Calculated properties

- monoclinic ZnAl2S4 (P21): r2SCANh formation energy -1.1 eV/atom
- Ba2GeSiP4 (P2/c): r²SCAN formation energy -0.8 eV/atom
- monoclinic ThCN (C2/m): r²SCAN formation energy -1.1 eV/atom
- PtInS4 (P-1): r2SCAN+rVV10 formation energy -0.5 eV/atom
- monoclinic CaZnSnN2 (P21/m): r²SCAN formation energy -0.5 eV/atom
- monoclinic TiMo2Te4 (C2/m): r2SCAN+rVV10 formation energy -0.3 eV/atom
- orthorhombic WP4 (Pmc21), spin-unpolarized: r2SCAN+rVV10 formation energy -0.1 eV/atom
- tetragonal Ba2Fe2Zn2As3P (P4mm): r²SCAN formation energy -0.8 eV/atom
- Hf8N7 (P-3m1): r²SCAN formation energy -1.7 eV/atom
- hexagonal MnNb2N3 (P63/mmc): r²SCAN formation energy -1.1 eV/atom
- tetragonal Ti4FeC5 (I4/m): r²SCAN formation energy -0.6 eV/atom
- tetragonal Cd2GeTe4 (I-4): HSE06+D3 formation energy -0.3 eV/atom